* TiNbO4 [Cmmm], (010) surface, 6.8 Å film: SevenNet-0 (machine-learned potential) surface formation energy 0.5 J/m2
* ScCoTe [F-43m, #216], (110) slab, 10.7 Å film: GGA-PBE surface formation energy 1.1 J/m2
* ordered Sc0.5Ga0.5N [R-3m, #166], (10-10) slab, 5.4 Å film: SevenNet-0 (machine-learned potential) surface formation energy 1.2 J/m2
* SnP3 [R-3m, #166], (10-11) slab, 10.9 Å film: GGA-PBEsol surface formation energy 0.4 J/m2
* hcp Pd [P6_3/mmc, #194], (10-10) slab, 4.8 Å film: PET-OMat-S (machine-learned potential) surface formation energy 1.3 J/m2; vs experimental value: Pd (fcc, Fm-3m): mean surface energy = 2.1 J/m²
* Mg2Si [Fm-3m, #225], (110) slab, 11.2 Å film: RPBE (remark: doubtful: it includes the strain energy of another functional's geometry) surface formation energy 0.8 J/m2
* TaNb2C3 [Immm], (010) surface, 6.7 Å film: MACE-MPA-0 (machine-learned potential) surface formation energy 1.8 J/m2
* MgTa2O6 [P42/mnm], (001) surface, 13.8 Å film: GGA-PBEsol surface formation energy 2.3 J/m2
* tetragonal ZrO2, (100) slab, 9.0 Å film: DFT-LDA (remark: doubtful: it includes the strain energy of another functional's geometry) surface formation energy 1.8 J/m2; vs experimental value: ZrO2 (tetragonal, P42/nmc): mean surface energy = 0.9 J/m² (nanostructure, surface enthalpy, nanocrystalline samples, area from XRD crystallite size, oxide melt solution calorimetry)
* Fe3Ge [Pm-3m, #221], (111) slab, 8.3 Å film: DFT-LDA (remark: doubtful: it includes the strain energy of another functional's geometry) surface formation energy 2.0 J/m2
* C1b NiMnSb, (110) slab, 6.2 Å film: GGA-PBEsol surface formation energy 1.4 J/m2
* NiAl [P2_13, #198], (001) slab, 11.6 Å film: PW91 surface formation energy 1.7 J/m2
* ordered Mg0.2Cd0.8S0.8Te0.2 [I-4m2, #119], (100) slab, 8.6 Å film: GGA-PBE surface formation energy 0.3 J/m2
* IrCuAl2 [Cmme, #67], (110) slab, 4.3 Å film: GGA-PBE surface formation energy 1.6 J/m2
* rock-salt SnSe [Fm-3m], (110) surface, 10.5 Å film: WC (remark: doubtful: it includes the strain energy of another functional's geometry) surface formation energy 0.5 J/m2
* ordered W0.8Mo0.2 [R-3m, #166], (0001) slab, 13.7 Å film: GGA-PBEsol surface formation energy 3.9 J/m2
* CdO [Fm-3m], (001) surface, 4.7 Å film: optB86b-vdW (remark: doubtful: it includes the strain energy of another functional's geometry) surface formation energy 0.8 J/m2; vs experimental value: CdO (Fm-3m): mean surface energy = 0.5 J/m² (rough surface enthalpy from heat of dissolution of powder, heat of solution calorimetry)
* RbYCdAs2 [Cmc2_1, #36], (010) slab, 15.0 Å film: PET-OMat-S (machine-learned potential) surface formation energy 0.7 J/m2
* ordered Ga0.5Al0.5P0.75As0.25 [Cm, #8], (010) slab, 9.8 Å film: GGA-PBE surface formation energy 0.8 J/m2
* VPtNi [Imm2], (010) surface, 9.1 Å film: GGA-PBE surface formation energy 2.7 J/m2
* Al2CO [P-6m2, #187], (11-20) slab, 5.2 Å film: PET-OMat-S (machine-learned potential) surface formation energy 1.4 J/m2
* rock-salt PbTe, (001) slab, 19.3 Å film: GGA-PBEsol surface formation energy 0.2 J/m2
* CoNi2Si6 [P-3m1], (10-10) surface, 9.8 Å film: DFT-LDA (remark: doubtful: it includes the strain energy of another functional's geometry) surface formation energy 2.0 J/m2
* SrAg2Si2 [I4/mmm, #139], (100) slab, 8.6 Å film: DFT-LDA surface formation energy 1.2 J/m2
* ordered W0.5Mo0.5N [P3m1, #156], (11-20) slab, 5.8 Å film: GGA-PBEsol surface formation energy 1.6 J/m2
* AgCuSn [I4/mmm], (001) surface, 18.9 Å film: GGA-PBEsol surface formation energy 0.6 J/m2
* ordered In0.5Ga0.25Al0.25N [Cm, #8], (010) slab, 6.7 Å film: BLYP (remark: doubtful: it includes the strain energy of another functional's geometry) surface formation energy 1.3 J/m2
* FeB-type TiSi, (001) slab, 10.0 Å film: GGA-PBE surface formation energy 2.4 J/m2
* Nb2C [P-3m1, #164], (11-20) slab, 7.8 Å film: GGA-PBE surface formation energy 3.0 J/m2
* HfCuGe [I4/mmm, #139], (001) slab, 6.7 Å film: PET-OMat-S (machine-learned potential) surface formation energy 1.5 J/m2
* Mg2CdZnO4 [P4mm], (110) surface, 11.0 Å film: GGA-PBE (remark: doubtful: it includes the strain energy of another functional's geometry) surface formation energy 0.6 J/m2
* Ag4WO4 [I4/mmm, #139], (001) slab, 4.8 Å film: GGA-PBE (remark: doubtful: it includes the strain energy of another functional's geometry) surface formation energy 0.1 J/m2